Formula & Space group & Theory & Result \\
\hline
MgSc$_{2}$Y$_{3}$ & P4/mmm, No. 123 & r2SCAN & average net Bader charge per Y atom 0.68 e; average net Bader charge per Sc atom -0.63 e; average net Bader charge per Mg atom -0.78 e \\
CuGa$_{3}$Zr$_{2}$ & Fmmm, No. 69 & r2SCAN & average net Bader charge per Zr atom 1.39 e; average net Bader charge per Cu atom -0.67 e; average net Bader charge per Ga atom -0.70 e \\
O$_{6}$SnTeZn & P$\bar{3}$1c, No. 163 & r2SCAN & average net Bader charge per Zn atom 1.46 e; average net Bader charge per Sn atom 2.57 e; average net Bader charge per Te atom 3.40 e; average net Bader charge per O atom -1.24 e \\
La$_{8}$RuZn$_{2}$ & C2/m, No. 12 & r2SCAN & average net Bader charge per La atom 0.64 e; average net Bader charge per Ru atom -2.01 e; average net Bader charge per Zn atom -1.55 e \\
Cu$_{2}$PdY$_{3}$ & P4/mmm, No. 123 & r2SCAN & average net Bader charge per Y atom 1.56 e; average net Bader charge per Pd atom -1.70 e; average net Bader charge per Cu atom -1.49 e \\
O$_{6}$SbTlW & Ima2, No. 46 & r2SCAN & average net Bader charge per Tl atom 0.86 e; average net Bader charge per W atom 3.16 e; average net Bader charge per Sb atom 3.16 e; average net Bader charge per O atom -1.20 e \\
orthorhombic lanthanum lutetium oxide & - & r2SCAN & average net Bader charge per La atom 2.11 e; average net Bader charge per Lu atom 2.16 e; average net Bader charge per O atom -1.42 e \\
TiZn$_{4}$Zr$_{3}$ & P4/mmm, No. 123 & r2SCAN & average net Bader charge per Zr atom 1.09 e; average net Bader charge per Ti atom 1.08 e; average net Bader charge per Zn atom -1.09 e \\
CsHfRbTe$_{3}$ & C2/c, No. 15 & r2SCAN+rVV10 & average net Bader charge per Cs atom 0.78 e; average net Bader charge per Rb atom 0.79 e; average net Bader charge per Hf atom 1.82 e; average net Bader charge per Te atom -1.13 e \\
PdInIrO6 & P-31c & r2SCAN & average net Bader charge per Pd atom 1.53 e; average net Bader charge per In atom 2.03 e; average net Bader charge per Ir atom 2.08 e; average net Bader charge per O atom -0.94 e \\
La$_{2}$MgPd$_{4}$Zn$_{3}$ & P$\bar{4}$m2, No. 115 & r2SCAN & average net Bader charge per La atom 1.57 e; average net Bader charge per Mg atom 1.48 e; average net Bader charge per Pd atom -1.13 e; average net Bader charge per Zn atom -0.03 e \\
I$_{4}$LiO$_{12}$Sc & P$\bar{1}$, No. 2 & r2SCAN+rVV10 & average net Bader charge per Li atom 0.92 e; average net Bader charge per Sc atom 2.17 e; average net Bader charge per I atom 2.74 e; average net Bader charge per O atom -1.17 e \\
Cs2RbAuF6 & Fm-3m & r2SCAN & average net Bader charge per Cs atom 0.93 e; average net Bader charge per Rb atom 0.90 e; average net Bader charge per Au atom 1.56 e; average net Bader charge per F atom -0.72 e \\
MgAg4Sb & C2/m & r2SCAN & average net Bader charge per Mg atom 1.56 e; average net Bader charge per Ag atom -0.31 e; average net Bader charge per Sb atom -0.33 e \\
CaCo$_{4}$Sn$_{12}$ & Im$\bar{3}$, No. 204 & r2SCAN & average net Bader charge per Ca atom 1.36 e; average net Bader charge per Co atom -0.54 e; average net Bader charge per Sn atom 0.07 e \\
AgF$_{8}$IrLi$_{2}$ & Cmmm, No. 65 & r2SCAN & average net Bader charge per Li atom 0.93 e; average net Bader charge per Ag atom 1.22 e; average net Bader charge per Ir atom 2.23 e; average net Bader charge per F atom -0.66 e \\
YCuZn & Pnma & r2SCAN & average net Bader charge per Y atom 1.62 e; average net Bader charge per Cu atom -0.97 e; average net Bader charge per Zn atom -0.65 e \\
Rh3Cu2Sb & P-3m1 & r2SCAN & average net Bader charge per Rh atom -0.39 e; average net Bader charge per Cu atom 0.22 e; average net Bader charge per Sb atom 0.72 e \\
silver(II) chloride (AgCl$_{2}$) & C2/m, No. 12 & r2SCAN+rVV10 & average net Bader charge per Ag atom 0.83 e; average net Bader charge per Cl atom -0.42 e \\
NaEuP4O12 & P21/c & r2SCAN & average net Bader charge per Na atom 0.91 e; average net Bader charge per Eu atom 2.31 e; average net Bader charge per P atom 3.88 e; average net Bader charge per O atom -1.56 e \\
zinc hexafluorostannate (ZnSnF$_{6}$) & P$\bar{3}$1c, No. 163 & r2SCAN & average net Bader charge per Zn atom 1.57 e; average net Bader charge per Sn atom 2.87 e; average net Bader charge per F atom -0.74 e \\
B$_{8}$Fe$_{3}$Ta$_{7}$ & P6/mmm, No. 191 & r2SCAN & average net Bader charge per Ta atom 1.38 e; average net Bader charge per Fe atom -0.10 e; average net Bader charge per B atom -1.17 e \\
W2RhPt & Cmmm & r2SCAN & average net Bader charge per W atom 0.76 e; average net Bader charge per Rh atom -0.56 e; average net Bader charge per Pt atom -0.96 e \\
Pt$_{2}$TaTi$_{5}$ & P$\bar{4}$m2, No. 115 & r2SCAN & average net Bader charge per Ti atom 1.02 e; average net Bader charge per Ta atom 0.22 e; average net Bader charge per Pt atom -2.66 e \\